gaseous [AlMe2(OiPr)]2, name: isopropoxodimethylaluminium dimer by G0W0@ωB97X-D3(BJ)//ωB97X-D3(BJ) (remark: not checked against measurements) => ionisation energy of occupied level 20, counted from the highest, degenerate levels grouped 20.3 eV, ionisation energy of occupied level 21, counted from the highest, degenerate levels grouped 21.4 eV, ionisation energy of occupied level 22, counted from the highest, degenerate levels grouped 22.9 eV, ionisation energy of occupied level 23, counted from the highest, degenerate levels grouped 25.0 eV, ionisation energy of occupied level 24, counted from the highest, degenerate levels grouped 30.9 eV, ionisation energy of occupied level 25, counted from the highest, degenerate levels grouped 31.5 eV
gaseous SnCl2(py), name: dichloro(pyridine)tin by G0W0@ωB97X-D3(BJ)//ωB97X-D3(BJ) (remark: not checked against measurements) => ionisation energy of occupied level 20, counted from the highest, degenerate levels grouped 25.3 eV, ionisation energy of occupied level 21, counted from the highest, degenerate levels grouped 26.3 eV, ionisation energy of occupied level 22, counted from the highest, degenerate levels grouped 30.4 eV